We ran HSE06 ΔSCF on r²SCAN+rVV10 geometries on a surface Hf atom (bonded to 3 O and 4 F, and to O of the adsorbate; 2.1 Å below the adsorbate-free surface's top heavy atom) beside intact adsorbed EtCOOH on F-terminated m-HfO2(-111) (18.3 F nm⁻²) (adsorption density 0.76 nm⁻²) (remark: its lab check passed, but had no case like this; the surface is metastable, as it has a lower form; a bond of the surface opens; less sure for a transition metal in a compound) and found that its Hf 4f7/2 binding energy shift relative to the substrate peak is 1.12 eV.